compound	case	theory	remark	result
bare Ir(111)	reaction WF5* → WF4* + F* (further dissociation; following WF6 → WF5* + F*; the grafted W is bonded to three Ir of the surface), 1.02 nm² cell	RPBE//r2SCAN+rVV10	not checked against measurements	energy of reaction -0.06 eV
the reaction N(CH3)3* → CH3N(CH2)CH3* + H* on Rh(111)	-	rev-vdW-DF2	not checked against measurements	reaction energy E_rxn, non-interacting separate adsorbates -0.17 eV
clean Ru(0001) surface	reaction Hf(NEtMe)4 → Hf(NEtMe)3* + NEtMe* (Hf(NEtMe)4 = tetrakis(ethylmethylamido)hafnium) at a full inhibitor layer of pyridine (bound by pyridine → pyridine*; 2.5 per nm²), surface cell area 1.57 nm²	optB88-vdW//r2SCAN+rVV10	not checked against measurements; the inhibitors move aside, over an unknown barrier	reaction energy with the products still adsorbed, referenced to the separated reactants -1.06 eV
*HCOOH → *COOH + *H on Mo(110) predosed with chlorine to 5.3 atoms nm⁻²	supercell area of 1.12 nm²	RPBE//rev-vdW-DF2	not checked against measurements; the layer rearranges into a higher form than its reference, and a lower one may exist	reaction energy E_rxn, non-interacting separate adsorbates -0.51 eV
the reaction PH* → H* + P* on Al-terminated θ-CuAl2(001)	-	rev-vdW-DF2	not checked against measurements	reaction energy E_rxn, non-interacting separate adsorbates -0.35 eV
amorphous Si₃₆N₂₂C₂₈H₅₄ (SiCN:H, [H] = 39 at.%)	reaction Si-H + NH3 → Si-NH2 + H2 of one molecule with one Si-H bond, lowest obtained in a survey of bonds of the same type	r2SCAN on r2SCAN+rVV10 geometries	the same calculation in r2SCAN+rVV10 missed its lab check on reaction energies; the glass is a bond-switching model	reaction energy E_rxn (w.r.t. the isolated molecule and bare glass, by-product outgassed, negative if downhill) -0.55 eV
Re(0001) with 8.6 O per nm² on its terrace	etch step *ReO + *O → ReO2(g) (the Re is an adatom, and takes O from the terrace), 1.05 nm² cell	r2SCAN+rVV10	not checked against measurements; the open-shell product is less sure	energy change of reaction through to fully separated products 5.30 eV; E_des (from the most stable adsorbed form found) 5.32 eV
Cl-covered Cu(100) (1.0 Cl atoms per nm² on the terrace)	etch step *Cu + *Cl → CuCl(g) (the Cu is an adatom, and takes Cl from the terrace), 1.01 nm² supercell	RPBE//r2SCAN+rVV10	not checked against measurements	energy change of reaction through to fully separated products 1.91 eV; surface reaction energy before product desorption -0.01 eV; energy change on desorption of the gaseous product 1.92 eV
SiF₂(ads) → SiF(ads) + F(ads) on NiSi(010) (Ni/Si termination, b < a < c)	-	optB88-vdW//rev-vdW-DF2	not checked against measurements	reaction energy E_rxn, non-interacting separate adsorbates -0.34 eV
cyclo[CH₂CH₂CH₂CH₂CH₂CH₂]_ads → cyclo[CH₂CH₂CH₂CH₂CH₂CH]_ads + H_ads at the N/Ti-terminated TiN(100) surface	-	r2SCAN+rVV10//rev-vdW-DF2	not checked against measurements	reaction energy E_rxn, non-interacting separate adsorbates 0.83 eV
reaction Al(N(CH3)2)* + H* → Al* + HN(CH3)2* on Al-terminated RuAl(100)	-	r2SCAN+rVV10//rev-vdW-DF2	this method puts whole depositions too far uphill	reaction energy E_rxn, non-interacting separate adsorbates 0.42 eV
CH₂CC(ads) → CHCC(ads) + H(ads) on Ni-terminated δ-Ni₂Si(100) (axes b < a < c)	-	RPBE//rev-vdW-DF2	not checked against measurements	reaction energy E_rxn, non-interacting separate adsorbates 0.45 eV